{"compound": "Ga18In17MnAs35Se", "space_group": "Pm, No. 6", "method": "r2SCAN+rVV10", "density [g/cm³]": 5.47, "energy above competing phases [meV/atom]": 33, "cohesive energy [eV/atom]": 3.34, "states at Fermi level [per eV per atom]": 0.00}
{"compound": "LaPI", "space_group": "C2/m, No. 12", "method": "vdW-DF3-opt2", "density [g/cm³]": 4.95, "energy above competing phases [meV/atom]": 74}
{"compound": "ZnNiSi", "space_group": "Pnma, No. 62", "method": "r2SCAN", "density [g/cm³]": 6.37, "energy above competing phases [meV/atom]": 61, "cohesive energy [eV/atom]": 3.88, "states at Fermi level [per eV per atom]": 0.38}
{"compound": "AlFeMn2", "space_group": "Imm2, No. 44", "method": "r2SCAN", "density [g/cm³]": 6.18, "energy above competing phases [meV/atom]": 25, "cohesive energy [eV/atom]": 3.84, "states at Fermi level [per eV per atom]": 0.42}
{"compound": "IrYH6", "space_group": "R-3m, No. 166", "method": "r2SCAN", "density [g/cm³]": 7.13, "energy above competing phases [meV/atom]": -43, "cohesive energy [eV/atom]": 3.68}
{"compound": "2H-NiBaO3", "space_group": "P63/mmc, No. 194", "method": "r2SCAN+U", "density [g/cm³]": 6.13, "energy above competing phases [meV/atom]": -69}
{"compound": "Sn2RuSc3Y2", "space_group": "P4/mmm, No. 123", "method": "r2SCAN", "density [g/cm³]": 5.54, "energy above competing phases [meV/atom]": -20, "cohesive energy [eV/atom]": 4.90, "states at Fermi level [per eV per atom]": 0.47}
{"compound": "Pt", "space_group": "P63/mmc", "method": "r2SCAN", "density [g/cm³]": 21.14, "energy above competing phases [meV/atom]": 23, "cohesive energy [eV/atom]": 5.66, "states at Fermi level [per eV per atom]": 1.78, "experiment": "Pt (cubic, Fm-3m): density = 21.5 g/cm³ (298 K); Pt (fcc, Fm-3m): cohesive energy = 564 kJ/mol (0 K)"}
{"compound": "VBeKO4", "space_group": "I-4, No. 82", "method": "r2SCAN", "density [g/cm³]": 2.59, "energy above competing phases [meV/atom]": -8, "cohesive energy [eV/atom]": 5.63}
{"compound": "HfTh4Ge3", "space_group": "I4/mcm, No. 140", "method": "PBEsol", "density [g/cm³]": 11.45, "energy above competing phases [meV/atom]": 100, "states at Fermi level [per eV per atom]": 1.08}
{"compound": "Zn15Mg16BaTe32", "space_group": "C2, No. 5", "method": "HSEsol", "density [g/cm³]": 4.67}
{"compound": "ReMo7W", "space_group": "C2/m, No. 12", "method": "r2SCAN", "density [g/cm³]": 12.34, "energy above competing phases [meV/atom]": 30, "cohesive energy [eV/atom]": 6.08, "states at Fermi level [per eV per atom]": 0.56}
{"compound": "half-Heusler NiMgSb", "method": "HSE06", "density [g/cm³]": 6.23, "energy above competing phases [meV/atom]": -37}
{"compound": "LiTaB2O6", "space_group": "R-3, No. 148", "method": "r2SCAN+U", "density [g/cm³]": 5.16, "energy above competing phases [meV/atom]": 61}
{"compound": "YbSiO3", "space_group": "C2/c", "method": "r2SCAN", "density [g/cm³]": 6.15, "energy above competing phases [meV/atom]": 47, "cohesive energy [eV/atom]": 6.21}
{"compound": "SiOSe", "space_group": "Pnma, No. 62", "method": "rev-vdW-DF2", "density [g/cm³]": 3.35, "energy above competing phases [meV/atom]": 73}